Computed values

Formula & Case & Functional & Effective coordination number of N & Mean bond length of N [Å] \\
\hline
GaN:Ca,Ti (8.33 and 8.33 cat%, respectively), layered hexagonal structure with the layers fixed flat & Ga40Ca4Ti4N48 SQS supercell, one configuration, coherent with wurtzite (0001) at -2% biaxial strain & r²SCAN+rVV10 & 3.0 & 1.849 \\